DFT results

Crystal, Space group, System, Functional, Remark, Calculated band-gap energy [eV]
Mg5Pt3, I4/mcm, "(101) surface, 11.7 Å film", HISS, -, 0.00
Cd2SiGeP4, I-4, -, hybrid DFT (HSE06), -, 2.13
Mn₂TiSe₄, Cm, "(010) face, film thickness 5.2 Å", hybrid DFT (HSE06), "doubtful: the cells may be in different spin or electronic states, so their differences needn't come from the stated change", 0.71
Ca₂InGaN₂, P4mm, -, hybrid DFT (HSE06), -, 0.00
Mg₂Zn₂Se₃Te, Cm, "(010) face, film thickness 6.3 Å", r²SCAN+D3(BJ), -, 2.72
Nb5IrRh4, P4/mmm, "(101) surface, 8.4 Å film", HISS, -, 0.00
CrAl, Pnma, "(010) surface, 4.1 Å film", PBEsol+DMFT, -, 0.00
TiRh₈, -, "(110) slab, ≈11-Å-thick layer, film plane {100} in the underlying cubic frame, outermost Rh exchanged for Pd", HISS, -, 0.00
LiTaCoAl, F4̄3m, "(110) face, film thickness 16.6 Å", HISS, -, 0.00
WSnS₃Se, Imm2, "(110) face, film thickness 10.2 Å", DFT (PBEsol), -, 0.00
CrPdAg2, P4/mmm, -, optB86b-vdW, -, 0.00
CaSn₂, R3̄m, -, hybrid DFT (HSE06), -, 0.00